Calculated properties

Crystal  Symmetry  System  Theory  Remark  Result
cubic Bi$_{15}$RuSc$_{32}$Sb$_{16}$  #221  (100) face  DFT (r2SCAN)  on the Sc8RuBi6Sb side of (100), next to Ru and Sc, at a higher saddle than the lowest, with the bond at 1.16 Å  transition-state energy for splitting N2 in r2SCAN -0.25 eV
monoclinic Pd$_2$NiTe$_2$  #5  (110) face, NM calculation  DFT (r2SCAN)  -  surface energy 0.55 J/m²
monoclinic ordered Ga$_{0.5}$Al$_{0.5}$IrTe$_4$  #10  -  r2SCAN+D4  -  energy of formation -0.29 eV per atom
VO2F  C2/c  -  r2SCAN+U+rVV10  -  energy of formation -2.44 eV per atom
rhombohedral SiB$_6$  #166  -  DFT (r2SCAN)  -  mean surface energy of the equilibrium shape 1.80 J/m²; share of the equilibrium shape on its main form of face 28 %; flatness of the equilibrium shape 1.11; elongation of the equilibrium shape 1; sphericity of the equilibrium shape 0.92; formation energy of a 5 nm particle 0.228 eV per atom
orthorhombic GeO$_2$  #60  (110) face  DFT (r2SCAN)  -  ionization potential 7.78 eV
ZrNiGe  P-62m  (11-20) surface, no spin  r2SCAN+rVV10  -  surface energy 2.28 J/m²
Pb3NdAlTi3O12  R3c  Sc on Ti's site  the study of a defect (r2SCAN, against HSE06's band edges)  -  defect's formation energy in mid-gap, under the growth that favours it -0.13 eV
tetragonal Ti$_2$CsAs$_2$O  #123  -  DFT (r2SCAN)  the magnetic order is undecided  largest atomic moment 0.17 μB; magnetisation 0.04 T; size of the spin polarisation at Fermi level 37 %; lead of parallel spins over the best other order 0.0 meV per magnetic atom
orthorhombic Zr$_2$Y$_2$Ba$_3$Si$_{16}$N$_{28}$  #35  -  DFT (r2SCAN)  -  density 4.42 g/cm³; energy above competing phases 81 meV/atom; cohesive energy 5.97 eV/atom
orthorhombic Mo$_2$Cr$_3$O$_{12}$  #60  -  hybrid DFT (HSE06)  -  calculated least direct gap 3.14 eV
orthorhombic Bi$_4$Zn$_3$RhHf$_{12}$Cs  #38  -  r2SCAN+rVV10  -  shear modulus 29 GPa; Young's modulus 75 GPa
tetragonal BeGeAs$_2$  #122  -  r2SCAN+rVV10  -  bulk modulus 79 GPa
tetragonal TiSiTe  #130  -  r2SCAN+D4  -  density 5.25 g/cm³; energy above competing phases 26 meV/atom; states at Fermi level 0.31 per eV per atom
Rb2B10O14(OH)4·H2O  P-1  neutral O vacancy, O-rich  DFT (r2SCAN)  -  defect formation energy 3.57 eV
GaSe  P-3m1  element: Ga  DFT (r2SCAN)  -  mean screening shift of Ga 2p3/2 0.86 eV
triclinic Al$_4$In$_4$NiMgF$_{30}$  #2  -  hybrid DFT (HSE06)  -  calculated band gap 3.72 eV
trigonal NbO$_2$F  #152  (10$\bar{1}$1) face  HSE06, with the vacuum from r2SCAN+rVV10  -  ionisation energy by HSE06 9.89 eV; electron affinity by HSE06 at the most stable face 5.88 eV
triclinic InZn$_3$LiS$_5$  #1  -  r2SCAN+rVV10  -  shear modulus 27 GPa; Young's modulus 70 GPa
kagome Fe3Sn2  R-3m  (10-11) surface  DFT (r2SCAN)  -  work function 4.58 eV
hexagonal CuCaP  #194  -  DFT (r2SCAN)  -  energy of formation -1.00 eV per atom
Hf9Hg5C8  P-3m1  -  DFT (r2SCAN)  -  volume 15.9 Å³ per atom
monoclinic V$_6$CdPbTl$_4$O$_{24}$  #12  -  r2SCAN+U  -  shear modulus 31 GPa; Young's modulus 82 GPa
tetragonal Sn$_4$Ca$_{12}$NaSbTe$_{18}$  #99  neutral point defect V$_{\mathrm{Ca}}$  DFT (r2SCAN)  -  change of the net moment by a vacancy 0.00 μB